{"formula": "orthorhombic Ca2TaPt3Si4", "sg": "C222, orthorhombic", "case": "Au_Pt (4-fold site), 1 of 9 replaced", "xc": "DFT (r2SCAN)", "energy of substitution [eV]": 1.1}
{"formula": "hexagonal Cu10Sn3", "sg": "P6_3/m, hexagonal", "case": "Mn_Cu (site 1 of 4), 1 of 20 replaced", "xc": "DFT (PBEsol)", "energy of substitution [eV]": 0.7}
{"formula": "rhombohedral CsTlBr2", "sg": "R-3m, rhombohedral", "case": "Cl_Br, 1 of 14 replaced", "xc": "SevenNet-l3i5 (machine-learned potential)", "energy of substitution [eV]": -0.2}
{"formula": "6R-TaSe2", "sg": "R3m", "case": "Mn substituting for Ta (site 2 of 2), 1 in 8", "xc": "rMS-RPBEl", "remark": "doubtful: it includes the strain energy of another functional's geometry", "energy of substitution [eV]": 1.2}
{"formula": "rhombohedral Mg2Ti3AlS8", "sg": "R-3m, rhombohedral", "case": "Ag_Mg, 1 of 4 replaced", "xc": "MACE-MPA-0 (machine-learned potential)", "energy of substitution [eV]": 1.6}
{"formula": "monoclinic Tl2ZrBr6", "sg": "C2/m, monoclinic", "case": "Pb_Tl, 1 of 8 replaced", "xc": "PET-OMat-S (machine-learned potential)", "energy of substitution [eV]": 0.7}
{"formula": "orthorhombic Ti3GaO", "sg": "Cmcm, orthorhombic", "case": "Nb_Ti (site 2 of 2), 1 of 18 replaced", "xc": "DFT (r2SCAN)", "energy of substitution [eV]": 0.8}
{"formula": "orthorhombic Ba2As", "sg": "Pnma, orthorhombic", "case": "Ge_As, 1 of 8 replaced", "xc": "hybrid DFT (HSE06)", "energy of substitution [eV]": 1.1}
{"formula": "Zr4S5SeTe2", "sg": "Pm", "case": "As substituting for S (site 5 of 5), 1 in 15", "xc": "DFT (r2SCAN)", "remark": "doubtful: it includes the strain energy of another functional's geometry", "energy of substitution [eV]": 2.2}
{"formula": "monoclinic strontium orthosilicate", "case": "Cu_Si, 1 of 4 replaced", "xc": "hybrid DFT (HSE06)", "energy of substitution [eV]": 10.7}
{"formula": "tetragonal HfTe", "sg": "P4/nmm, tetragonal", "case": "Bi_Hf, 1 of 16 replaced", "xc": "r2SCAN+SOC", "remark": "doubtful: it includes the strain energy of another functional's geometry", "energy of substitution [eV]": 2.0}
{"formula": "trigonal HfZr2TiSe8", "sg": "P3m1, trigonal", "case": "In_Zr (site 1 of 2), 1 of 8 replaced", "xc": "r2SCAN+rVV10", "energy of substitution [eV]": 4.0}